Simulation summary

Formula; Space group; System; Functional; Remark; Result
homogeneous gas reaction Ta(CH3)3Cl2 + SiF2 → Ta(SiClF2)(CH3)3Cl (bond insertion); -; -; ωB97X-D3(BJ); -; "Ta-Cl distance (broken bond, in the product) 3.57 Å; Ta-Cl Mayer bond order (broken bond, in the product) 0.09; Ta-Si distance (new bond in the product) 2.55 Å; Ta-Si Mayer bond order (new bond in the product) 0.98; Si-Cl distance (new bond in the product) 2.07 Å; Si-Cl Mayer bond order (new bond in the product) 1.10"
monoclinic As2Se3; -; Gd on the As site, 4e site, 3-fold Se coordination, ⟨d⟩ = 2.42 Å; r²SCAN+rVV10 with HSE06 band edges; a further charge may be stable; "highest stable charge 2 e; lowest stable charge 0.00 e"
AlN (P63mc) with Si on 2.78% of the Al sites (1.3×10²¹ cm⁻³); -; periodic array of neutral dopants, at the undoped r2SCAN lattice, a competing form, site symmetry 3m; r2SCAN; not checked against measurements; "energy relative to the preferred form with site symmetry m 0.15 eV; mean nearest-neighbor distance of Si 1.783 Å; shortest nearest-neighbor distance of Si 1.782 Å; longest nearest-neighbor distance of Si 1.785 Å; displacement of Si from the lattice site 0.01 Å"
interstitially incorporated Ir in amorphous Y2Si2O7; -; net charge +1, mean of per-cell minimum-energy sites; r2SCAN; "this method missed its lab check; a learned potential made the glass"; distance from Ir to its nearest atom 2.03 Å
polar α-In2Se3-type monolayer In2Te3 covered with a monolayer of PtSe2; -; 2×2 on √3×√3R30° cells, polar layer strained, change on switching the dipole from away from PtSe2 to toward it; rev-vdW-DF2; not checked against measurements; "change in the electrostatic potential step (vacuum above minus below) 1.584 V; change in the conduction band offset (PtSe2's edge minus the polar layer's) -0.910 eV; change in the mean electrostatic potential at PtSe2's atoms relative to the polar layer's 0.751 V"
La- and Mo-codoped o-ZrO2 (Pca2₁), La at 12.5% and Mo at 6.25% of the cation sublattice; -; no applied stress, one SQS realization with cell contents Zr26La4Mo2O64; r²SCAN+rVV10; not checked against measurements; "lattice constant a 5.355 Å; lattice constant b 5.145 Å; lattice constant c 5.158 Å"
NNb2; P-31m; cadmium impurity atoms dissolved, chemical potentials bounded by the elemental phases or spontaneous vacancy formation, competing compounds not considered; r2SCAN; not checked against measurements; "equilibrium activation energy of diffusion as an interstitial, from its most stable site (Nb-rich) 5.86 eV; equilibrium activation energy of diffusion as an interstitial, from its most stable site (N-rich) 7.43 eV"
hydrogen interstitial defect in amorphous In-Ga-Mg oxide of metal composition In:Ga:Mg = 1:1:1; -; sample average, EF set to the CBM, μ = ½E(H2); DD-PBE0; "a learned potential made the glass; the activation energy is too high, to judge by measurements on In-Ga-Zn oxides"; lowest formation energy plus long-range migration barrier (charge +1) 1.18 eV